{"formula": "YScAs2O8", "sg": "I-4m2, #119", "case": "neutral O vacancy (site 2 of 2), supercell of 48 atoms", "xc": "DFT (LDA)", "theoretical widest gap near the Fermi level [eV]": 3.254, "theoretical gap between filled and empty levels [eV]": 3.254}